1. monoclinic RuCo<sub>3</sub>Sb<sub>8</sub> (P2/m, No. 10): r²SCAN mean atoms-in-molecules (AIM) basin volume for Co 13.2 Å^3, mean atoms-in-molecules (AIM) basin volume for Ru 18.5 Å^3, mean atoms-in-molecules (AIM) basin volume for Sb 23.4 Å^3
2. Sr2BiVO6 (Cmc21): r²SCAN mean atoms-in-molecules (AIM) basin volume for Sr 17.2 Å^3, mean atoms-in-molecules (AIM) basin volume for Bi 21.8 Å^3, mean atoms-in-molecules (AIM) basin volume for V 7.7 Å^3, mean atoms-in-molecules (AIM) basin volume for O 16.9 Å^3
3. tetragonal UTlKO<sub>4</sub> (I4mm, No. 107): r²SCAN mean atoms-in-molecules (AIM) basin volume for K 20.6 Å^3, mean atoms-in-molecules (AIM) basin volume for Tl 29.8 Å^3, mean atoms-in-molecules (AIM) basin volume for U 14.0 Å^3, mean atoms-in-molecules (AIM) basin volume for O 15.8 Å^3
4. orthorhombic MnBaLiO<sub>3</sub> (Cmcm, No. 63): r2SCAN+U mean atoms-in-molecules (AIM) basin volume for Li 3.0 Å^3, mean atoms-in-molecules (AIM) basin volume for Ba 22.7 Å^3, mean atoms-in-molecules (AIM) basin volume for Mn 8.4 Å^3, mean atoms-in-molecules (AIM) basin volume for O 14.1 Å^3
5. triclinic C<sub>8</sub>H<sub>14</sub>N<sub>4</sub>O<sub>4</sub> (P-1, No. 2): r2SCAN+rVV10 mean atoms-in-molecules (AIM) basin volume for C 8.3 Å^3, mean atoms-in-molecules (AIM) basin volume for H 4.2 Å^3, mean atoms-in-molecules (AIM) basin volume for O 17.3 Å^3, mean atoms-in-molecules (AIM) basin volume for N 15.0 Å^3
6. tetragonal InCu<sub>2</sub>Pd<sub>9</sub> (P4/mmm, No. 123): r²SCAN mean atoms-in-molecules (AIM) basin volume for Pd 15.6 Å^3, mean atoms-in-molecules (AIM) basin volume for Cu 11.3 Å^3, mean atoms-in-molecules (AIM) basin volume for In 14.2 Å^3
7. Y2TiNi4Ge3 (P-4m2): r²SCAN mean atoms-in-molecules (AIM) basin volume for Y 15.0 Å^3, mean atoms-in-molecules (AIM) basin volume for Ti 11.4 Å^3, mean atoms-in-molecules (AIM) basin volume for Ni 15.7 Å^3, mean atoms-in-molecules (AIM) basin volume for Ge 18.6 Å^3
8. tetragonal Au<sub>2</sub>ZnF<sub>8</sub> (P4/mcc, No. 124): r²SCAN mean atoms-in-molecules (AIM) basin volume for Zn 8.5 Å^3, mean atoms-in-molecules (AIM) basin volume for Au 17.2 Å^3, mean atoms-in-molecules (AIM) basin volume for F 13.1 Å^3
9. tetragonal TlFeAs<sub>2</sub>O<sub>8</sub> (I-4m2, No. 119): r2SCAN+U mean atoms-in-molecules (AIM) basin volume for Tl 13.3 Å^3, mean atoms-in-molecules (AIM) basin volume for Fe 8.0 Å^3, mean atoms-in-molecules (AIM) basin volume for As 7.8 Å^3, mean atoms-in-molecules (AIM) basin volume for O 13.3 Å^3
10. orthorhombic FeMo<sub>12</sub>Si<sub>3</sub> (Pmmm, No. 47): r²SCAN mean atoms-in-molecules (AIM) basin volume for Mo 14.8 Å^3, mean atoms-in-molecules (AIM) basin volume for Fe 12.3 Å^3, mean atoms-in-molecules (AIM) basin volume for Si 14.7 Å^3
11. orthorhombic IrRh<sub>2</sub>Sr<sub>2</sub> (Immm, No. 71): r²SCAN mean atoms-in-molecules (AIM) basin volume for Sr 18.7 Å^3, mean atoms-in-molecules (AIM) basin volume for Rh 23.4 Å^3, mean atoms-in-molecules (AIM) basin volume for Ir 27.9 Å^3
12. orthorhombic LMP (Cmcm, No. 63): r2SCAN+U mean atoms-in-molecules (AIM) basin volume for Li 3.2 Å^3, mean atoms-in-molecules (AIM) basin volume for Mn 9.8 Å^3, mean atoms-in-molecules (AIM) basin volume for P 2.8 Å^3, mean atoms-in-molecules (AIM) basin volume for O 14.3 Å^3
13. LaPd2Al3 (P6/mmm): r²SCAN mean atoms-in-molecules (AIM) basin volume for La 21.7 Å^3, mean atoms-in-molecules (AIM) basin volume for Pd 24.8 Å^3, mean atoms-in-molecules (AIM) basin volume for Al 13.4 Å^3
14. CdInSnCl5 (C2/c): r2SCAN+rVV10 mean atoms-in-molecules (AIM) basin volume for Cd 20.1 Å^3, mean atoms-in-molecules (AIM) basin volume for In 32.3 Å^3, mean atoms-in-molecules (AIM) basin volume for Sn 22.5 Å^3, mean atoms-in-molecules (AIM) basin volume for Cl 33.7 Å^3
15. cubic Pa<sub>2</sub>BaN<sub>4</sub> (Fd-3m, No. 227): r²SCAN mean atoms-in-molecules (AIM) basin volume for Ba 28.2 Å^3, mean atoms-in-molecules (AIM) basin volume for Pa 17.7 Å^3, mean atoms-in-molecules (AIM) basin volume for N 17.0 Å^3
16. monoclinic NbCeTlO<sub>5</sub> (C2/c, No. 15): r²SCAN mean atoms-in-molecules (AIM) basin volume for Tl 30.0 Å^3, mean atoms-in-molecules (AIM) basin volume for Ce 16.1 Å^3, mean atoms-in-molecules (AIM) basin volume for Nb 11.9 Å^3, mean atoms-in-molecules (AIM) basin volume for O 17.6 Å^3
17. monoclinic ScYBr<sub>6</sub> (C2, No. 5): r2SCAN+rVV10 mean atoms-in-molecules (AIM) basin volume for Y 14.6 Å^3, mean atoms-in-molecules (AIM) basin volume for Sc 10.3 Å^3, mean atoms-in-molecules (AIM) basin volume for Br 38.5 Å^3
18. hexagonal V<sub>7</sub>Ta<sub>3</sub>Si<sub>6</sub> (P-62m, No. 189): r²SCAN mean atoms-in-molecules (AIM) basin volume for Ta 15.7 Å^3, mean atoms-in-molecules (AIM) basin volume for V 10.6 Å^3, mean atoms-in-molecules (AIM) basin volume for Si 16.9 Å^3
19. triclinic C<sub>9</sub>H<sub>12</sub>Cl<sub>2</sub>NO<sub>4</sub>P (P-1, No. 2): r2SCAN+rVV10 mean atoms-in-molecules (AIM) basin volume for C 9.4 Å^3, mean atoms-in-molecules (AIM) basin volume for H 5.2 Å^3, mean atoms-in-molecules (AIM) basin volume for P 4.4 Å^3, mean atoms-in-molecules (AIM) basin volume for O 17.4 Å^3, mean atoms-in-molecules (AIM) basin volume for N 11.4 Å^3, mean atoms-in-molecules (AIM) basin volume for Cl 31.8 Å^3
20. hexagonal GaCuSc (P-62m, No. 189): r²SCAN mean atoms-in-molecules (AIM) basin volume for Sc 11.2 Å^3, mean atoms-in-molecules (AIM) basin volume for Cu 18.2 Å^3, mean atoms-in-molecules (AIM) basin volume for Ga 18.8 Å^3
21. tetragonal InMnMgO<sub>4</sub> (P4<sub>1</sub>22, No. 91): r2SCAN+U mean atoms-in-molecules (AIM) basin volume for Mg 5.5 Å^3, mean atoms-in-molecules (AIM) basin volume for Mn 7.9 Å^3, mean atoms-in-molecules (AIM) basin volume for In 11.4 Å^3, mean atoms-in-molecules (AIM) basin volume for O 14.5 Å^3
22. tetragonal SnPtBaSi<sub>2</sub> (I4mm, No. 107): r²SCAN mean atoms-in-molecules (AIM) basin volume for Ba 24.6 Å^3, mean atoms-in-molecules (AIM) basin volume for Pt 25.9 Å^3, mean atoms-in-molecules (AIM) basin volume for Sn 24.6 Å^3, mean atoms-in-molecules (AIM) basin volume for Si 18.1 Å^3
23. hexagonal Sn<sub>2</sub>InCo<sub>3</sub> (P6/mmm, No. 191): r²SCAN mean atoms-in-molecules (AIM) basin volume for Co 13.4 Å^3, mean atoms-in-molecules (AIM) basin volume for In 21.6 Å^3, mean atoms-in-molecules (AIM) basin volume for Sn 20.6 Å^3
24. LiBaLaS3 (Pnma): r²SCAN mean atoms-in-molecules (AIM) basin volume for Li 3.3 Å^3, mean atoms-in-molecules (AIM) basin volume for Ba 26.4 Å^3, mean atoms-in-molecules (AIM) basin volume for La 21.3 Å^3, mean atoms-in-molecules (AIM) basin volume for S 31.6 Å^3
25. orthorhombic Ag<sub>3</sub>Gd<sub>2</sub>CsSe<sub>5</sub> (Cmcm, No. 63): r2SCAN+rVV10 mean atoms-in-molecules (AIM) basin volume for Cs 35.4 Å^3, mean atoms-in-molecules (AIM) basin volume for Ag 21.7 Å^3, mean atoms-in-molecules (AIM) basin volume for Gd 17.3 Å^3, mean atoms-in-molecules (AIM) basin volume for Se 30.8 Å^3
26. CaCu2O4 (I41/a): r²SCAN mean atoms-in-molecules (AIM) basin volume for Ca 11.2 Å^3, mean atoms-in-molecules (AIM) basin volume for Cu 8.9 Å^3, mean atoms-in-molecules (AIM) basin volume for O 11.8 Å^3
27. triclinic ReAgCl<sub>4</sub> (P-1, No. 2): r2SCAN+rVV10 mean atoms-in-molecules (AIM) basin volume for Ag 19.6 Å^3, mean atoms-in-molecules (AIM) basin volume for Re 16.1 Å^3, mean atoms-in-molecules (AIM) basin volume for Cl 26.4 Å^3
28. Ba5HfN4F2 (Amm2): r²SCAN mean atoms-in-molecules (AIM) basin volume for Ba 27.1 Å^3, mean atoms-in-molecules (AIM) basin volume for Hf 13.8 Å^3, mean atoms-in-molecules (AIM) basin volume for N 20.6 Å^3, mean atoms-in-molecules (AIM) basin volume for F 16.2 Å^3
29. cubic SnY<sub>2</sub>S<sub>4</sub> (Fd-3m, No. 227): r2SCAN+rVV10 mean atoms-in-molecules (AIM) basin volume for Y 14.6 Å^3, mean atoms-in-molecules (AIM) basin volume for Sn 28.2 Å^3, mean atoms-in-molecules (AIM) basin volume for S 33.1 Å^3
30. Li2Mg2(SO4)3 (Pbcn): r²SCAN mean atoms-in-molecules (AIM) basin volume for Li 3.2 Å^3, mean atoms-in-molecules (AIM) basin volume for Mg 4.7 Å^3, mean atoms-in-molecules (AIM) basin volume for S 3.4 Å^3, mean atoms-in-molecules (AIM) basin volume for O 16.4 Å^3
31. monoclinic InPd<sub>8</sub>Te<sub>2</sub> (C2/m, No. 12): r²SCAN mean atoms-in-molecules (AIM) basin volume for Pd 16.6 Å^3, mean atoms-in-molecules (AIM) basin volume for In 14.9 Å^3, mean atoms-in-molecules (AIM) basin volume for Te 20.4 Å^3
32. hexagonal InCuSc (P-62m, No. 189): r²SCAN mean atoms-in-molecules (AIM) basin volume for Sc 12.0 Å^3, mean atoms-in-molecules (AIM) basin volume for Cu 19.7 Å^3, mean atoms-in-molecules (AIM) basin volume for In 23.5 Å^3